Q: What does SCAN give for an isolated sheet of CdBr2?
A: The IP is 7.63 eV.

Q: What does DFT (PBEsol) give for the (100) surface of TaW (C2/m) (6.4 Å film)?
A: The near-Fermi-level density of states (DOS, window half-width ≈ 0.2 eV) is 1.182 states/eV per atom.

Q: What does DFT (PBE) give for a Ta dopant on a Zr site (Ta(Zr)) in CuAl2-type Zr2Ni (1 in every 16 substituted)?
A: The substitution energy is 0.35 eV.

Q: What does rSCAN give for a thin (110)-oriented layer of AlAs (t ≈ 10 Å, outermost As atoms replaced with Sb)?
A: The EA is 4.49 eV.